Simulation summary

PET-OMAD-S (machine-learned potential) predicts that rhombohedral Hf2Mo3Pt (R-3m) has an energy of formation of -0.39 eV per atom.